Computed values

gas-phase dissociative electron attachment e⁻ + SiMe2(NHMe) → SiMe2 + NHMe⁻ by CCSD(T)//ωB97X-D3(BJ) (remark: not checked against measurements) -> thermochemical threshold energy at 0 K 2.71 eV
diamond cubic Si, defect pair of a nitrogen interstitial and tin on a lattice site, charge +1, atom: Sn with 5 Si at 2.55 to 3.22 Å, part of the defect by r2SCAN ΔSCF (remark: such values missed their lab check, which had only other elements; one k-point can split like atoms by about 0.3 eV) -> core-level Sn 3d binding-energy shift (relative to Sn on Si's site at charge 0) 0.59 eV, initial-state part of the Sn 3d shift (relative to Sn on Si's site at charge 0) 0.66 eV, final-state (screening) part of the Sn 3d shift (relative to Sn on Si's site at charge 0) -0.07 eV
single Si_Al defect in the first atomic layer of RhAl(110) (Al/Rh termination) by rev-vdW-DF2 -> height of Si above the clean surface's top atoms -0.09 Å, displacement of Si from the lattice site 0.09 Å, distance from Si to the nearest Rh 2.52 Å, distance from Si to the nearest Al 3.00 Å, Bader charge of Si 0.45 e, largest displacement of a host atom 0.07 Å
In-Ga-O in the amorphous phase (In:Ga at. ratio 2:1), In atom (neighbours O at 2.14, 2.15, 2.17, 2.19 and 2.21 Å; nearest metal Ga at 3.31 Å; 4.74 Å from the defect) at an O vacancy (charge +1; the missing O was bonded to 3 In; nearest metals In at 1.9 Å, In at 2.1 Å, In at 2.3 Å, In at 3.4 Å and In at 3.4 Å) by LAK on r2SCAN geometries (remark: not checked against measurements; a learned potential made the glass; the isotropic part lacks core polarization; this form is never the stable one in HSE06) -> isotropic ¹¹⁵In hyperfine coupling 142 MHz, principal ¹¹⁵In hyperfine value (smallest in size) 138 MHz, principal ¹¹⁵In hyperfine value (middle in size) 139 MHz, principal ¹¹⁵In hyperfine value (largest in size) 151 MHz
α-quartz SiO2 [P3221], Os on Si's site, net spin 2 μB at charge -2 and 3 μB at charge -3 by DD-r2SCAN (remark: a lower electronic state was found; an unsure charge correction; such values missed their lab check) -> vertical emission energy if radiative (electron capture at charge -2) 0.17 eV, vertical photoionization energy (electron release from charge -3) 3.36 eV, vertical emission energy if radiative (hole capture at charge -3) 7.22 eV, vertical photoionization energy (hole release from charge -2) 10.41 eV
gas-phase reaction Ti(nPr)(NMe2)3 → TiH(NMe2)3 + propene by CCSD(T)//PBE0-D3(BJ) (remark: not checked against measurements) -> reaction enthalpy at 298 K 110.6 kJ/mol
Cu [No. 225], S atom adsorption on the (111) surface, (557) vicinal, no reconstruction, ⟨110⟩/{100} steps, terrace width 12.4 Å, S at step sites 7.6 Å apart along the edge, coordination: 2 Cu_edge + 2 Cu_foot + 1 Cu_terrace by DFT-PBEsol (remark: converged only to about 0.04 eV) -> change in the work function from the clean surface's 0.11 eV
diamond-cubic Ge, carbon interstitial, spin-polarized, total moment 0 μB at charge state 0 and 1 μB at charge state -1 by DFT-HSE06 (remark: the spin is unsure) -> mass-weighted displacement ΔQ between the charge states (0/-1) 9.10 amu^½ Å, largest displacement of an atom between the charge states (0/-1) 0.67 Å
polar o-phase (Pca21) ZrO2 (011) film with 8 layers of metal ions and vacuum on both sides, polar c axis, 38 Å² surface cell with 1 H2O adsorbed per face and 1 H⁺ moved from the P+ face to the P− face by r2SCAN+rVV10 (remark: not checked against measurements) -> mean bond length of O bound to 3 cations (at the polarization's negative face) 2.11 Å, mean Bader charge of O bound to 3 cations (at the polarization's negative face) -1.31 e, mean bond length of OH bound to 1 cation (at the polarization's negative face) 2.04 Å, mean Bader charge of OH bound to 1 cation (at the polarization's negative face) -0.66 e, mean bond length of OH bound to 2 cations (at the polarization's negative face) 2.23 Å, mean Bader charge of OH bound to 2 cations (at the polarization's negative face) -0.71 e
an O vacancy in amorphous In-Ga-Zn oxide (In:Ga:Zn = 1:3:6) by DD-PBE0 (remark: a learned potential made the glass; not checked against measurements; in r2SCAN it would probably ionise first at most sites; a larger cell would probably lower r2SCAN's barrier at most sites) -> standard deviation over sites of the lowest single-hop barrier (charge 0, the vacancy moves) 0.71 eV
amorphous InGaZnO4 of low density (4.75 g/cm³), In atom (bonded to 5 O; to 6 O without the defect; 2.73 Å from the defect) at an O vacancy (charge +2; the missing O was bonded to 2 In and 1 Ga; nearest metals Ga at 1.7 Å, In at 2.5 Å, In at 2.7 Å, Zn at 3.1 Å and In at 3.4 Å) by DFT-r2SCAN (remark: not checked against measurements; a learned potential made the glass; without the cell's charged background, about 0.2 eV higher per unit of positive charge; with the core hole its sign may differ) -> initial-state In 1s binding-energy shift (relative to its element's mean in the defect-free film) 0.28 eV, initial-state In 1s binding-energy shift (relative to the same atom without the defect) 0.45 eV
β-Si3N4(0001) terminated with 6.0 NH2 and 6.0 NH groups per nm², reaction N-SiH(NMe2)2* + N2H4 → N-SiH(NMe2)(NHNH2)* + HNMe2 (co-reactant's ligand exchange; following N-H* + SiH(NMe2)3 → N-SiH(NMe2)2* + HNMe2; the grafted Si is bonded to one NH of the surface), 1.50 nm² surface cell by rev-vdW-DF2//r2SCAN+rVV10 (remark: not checked against measurements) -> adsorption energy before reaction (negative if bound) -0.46 eV, reaction energy (from the separated reactants to the separated products) 0.14 eV, reaction energy (from the separated reactants to the separated products, at the best site found) -0.03 eV, reaction energy (from the separated reactants to the adsorbed products, before desorption) -0.19 eV, desorption energy of the gaseous product 0.33 eV